amorphous indium gallium zinc oxide with an atomic ratio of In:Ga:Zn = 10:1:1, O atom (bonded to 3 In and 1 Ga; to 2 In and 1 Ga without the defect; 2.65 Å from the defect) at interstitial H (charge -1; as H on metal; nearest metals In at 1.9 Å, In at 2.2 Å, Ga at 2.9 Å, Zn at 2.9 Å and In at 3.1 Å)
functional: HSE06 on r²SCAN geometries
remark: such values missed their lab check; a learned potential made the glass; usually not the lowest form at this charge
quadrupole coupling C_Q of ¹⁷O: 2.77 MHz

amorphous In-Ga-Zn oxide (In:Ga:Zn = 2:1:2), O atom (bonded to 2 In and 1 Ga; 3.70 Å from the defect) at an O vacancy holding one H (charge +1; as H on metal; the missing O was bonded to 1 Ga and 3 Zn; nearest metals Zn at 2.0 Å, Zn at 2.2 Å, Ga at 2.3 Å, Zn at 2.7 Å and Zn at 3.3 Å)
functional: LAK on r²SCAN geometries
remark: such values missed their lab check; a learned potential made the glass
quadrupole coupling C_Q of ¹⁷O: 4.96 MHz

amorphous oxide of In and Zn in the atomic ratio 5:1, O atom (of a hydroxyl; neighbours In at 2.26 Å (which has 5 O), In at 2.26 Å (6 O), In at 2.30 Å (5 O); H at 1.020 Å; 1.02 Å from the defect) at interstitial H (charge +1; as a hydroxyl; nearest metals In at 2.6 Å, In at 2.6 Å, In at 2.6 Å, In at 2.8 Å and Zn at 2.8 Å)
functional: HSE06 on r²SCAN geometries
remark: such values missed their lab check; a learned potential made the glass; includes a lasting rearrangement of the glass; the sign means little, as η is near 1
quadrupole coupling C_Q of ¹⁷O: -3.40 MHz
field-gradient asymmetry η: 0.97

amorphous indium gallium zinc oxide with an atomic ratio of In:Ga:Zn = 1:4:1, O atom (bonded to 1 In, 1 Ga and 1 Zn; 2.78 Å from the defect) at interstitial H (charge -1; as H on metal; nearest metals Ga at 1.8 Å, In at 1.9 Å, Ga at 2.8 Å, Ga at 3.0 Å and Zn at 3.2 Å)
functional: r2SCAN meta-GGA
remark: such values missed their lab check; a learned potential made the glass; usually not the lowest form at this charge
quadrupole coupling C_Q of ¹⁷O: 5.00 MHz
field-gradient asymmetry η: 0.63

amorphous oxide of Ga and Zn in the atomic ratio 2:1, O atom (bonded to 2 Ga and 1 Zn; 3.50 Å from the defect) at an O vacancy (charge +2; the missing O was bonded to 2 Ga and 1 Zn; nearest metals Ga at 1.9 Å, Ga at 2.0 Å, Zn at 2.0 Å, Zn at 3.2 Å and Ga at 3.3 Å)
functional: LAK on r²SCAN geometries
remark: such values missed their lab check; a learned potential made the glass; includes a lasting rearrangement of the glass
quadrupole coupling C_Q of ¹⁷O: 4.56 MHz

amorphous oxide of In and Zn in the atomic ratio 2:1, O atom (bonded to 3 In at 2.14 to 2.18 Å), melt-quench model no. 7, without defects
functional: HSE06 on r²SCAN geometries
remark: such values missed their lab check; a learned potential made the glass
quadrupole coupling C_Q of ¹⁷O: 4.60 MHz

amorphous indium gallium zinc oxide with an atomic ratio of In:Ga:Zn = 2:3:1, O atom (neighbours Ga at 1.82 Å (which has 4 O), Ga at 1.86 Å (4 O), In at 2.19 Å (5 O); 3.24 Å from the defect) at an O vacancy holding one H (charge -1; as H on metal; the missing O was bonded to 1 In, 1 Ga and 2 Zn; nearest metals Zn at 1.8 Å, Zn at 1.9 Å, Ga at 2.1 Å, In at 2.4 Å and In at 3.4 Å)
functional: HSE06 on r²SCAN geometries
remark: such values missed their lab check; a learned potential made the glass; metals trap two of the electrons, and in HSE06 such forms are almost never as stable as charge +1
quadrupole coupling C_Q of ¹⁷O: 4.75 MHz
field-gradient asymmetry η: 0.65

amorphous oxide of In and Zn in the atomic ratio 1:5, O atom (bonded to 1 In and 4 Zn; 4.00 Å from the defect) at interstitial H (charge -1; as H on metal; nearest metals In at 1.8 Å, Zn at 1.8 Å, Zn at 2.8 Å, Zn at 2.9 Å and Zn at 3.0 Å)
functional: r2SCAN meta-GGA
remark: such values missed their lab check; a learned potential made the glass; usually not the lowest form at this charge; the sign means little, as η is near 1
quadrupole coupling C_Q of ¹⁷O: -1.44 MHz
field-gradient asymmetry η: 0.95